Compound & Space group & System & Theory & Energy of formation [eV per atom] & experiment \\
\hline
TlPbF$_3$ & R$\bar{3}$c & - & r²SCAN+rVV10 & -2.2 & - \\
PbZrF$_6$ & Ama2 & - & DFT (PBE) & -3.2 & - \\
Cs$_3$Al$_2$H$_5$ & Amm2 & - & HSE06 hybrid DFT & -0.2 & - \\
K$_4$AuTlSn$_3$ & Cc & - & DFT (PBE) & -0.3 & - \\
infinite-layer SrCuO2 & P4/mmm & - & r2SCAN meta-GGA & -1.9 & - \\
Ta$_3$Co$_2$Si & Fd$\bar{3}$m & - & r2SCAN meta-GGA & -0.4 & - \\
LiGaF$_4$ & P3 & - & r2SCAN meta-GGA & -3.0 & - \\
Rb$_4$Mn$_3$Cl$_{12}$ & Cmmm & - & DFT (PBE) & -1.5 & - \\
RbTl2AlF6 & Fm-3m & - & r²SCAN0 & -3.0 & - \\
Ce2Co15Al2 & R-3m & - & r2SCAN meta-GGA & -0.1 & - \\
Ni12GaSi6 & R-3m & - & DFT (PBE) & -0.3 & - \\
TaCoP & Pnma & - & DFT-LDA & -1.0 & - \\
TiO2 & Imma & - & r2SCAN meta-GGA & -3.3 & TiO2 (phase not stated): formation enthalpy -944.7 kJ/mol (298 K) \\
Hg$_2$Si$_5$O$_{12}$ & P$\bar{4}$ & - & DFT (PBE) & -2.2 & - \\
K$_3$SbS$_2$F$_4$ & P$\bar{1}$ & - & r2SCAN meta-GGA & -2.2 & - \\
Ta4C2PCl & P-3m1 & - & r²SCAN+rVV10 & -0.9 & - \\
Lu2CoGaO6 & P21/c & - & r²SCAN+U & -2.8 & - \\
Mn$_3$Zn$_2$Al & P$\bar{3}$m1 & - & r2SCAN meta-GGA & -0.1 & - \\
BaAl$_2$S$_4$ & I$\bar{4}$ & - & HSE06 hybrid DFT & -1.6 & - \\
KLiN & I4/mmm & spin-restricted & r²SCAN+rVV10 & 0.1 & - \\
NaAg$_4$F$_5$ & R$\bar{3}$m & - & r2SCAN meta-GGA & -1.5 & - \\
CaHfN$_2$ & P6$_3$/mmc & - & HSE06 hybrid DFT & -1.6 & - \\
AcAu$_2$ & I4$_1$/amd & - & DFT (PBEsol) & -0.8 & - \\
LiBaAs & P$\bar{6}$m2 & - & r²SCAN+rVV10 & -1.1 & - \\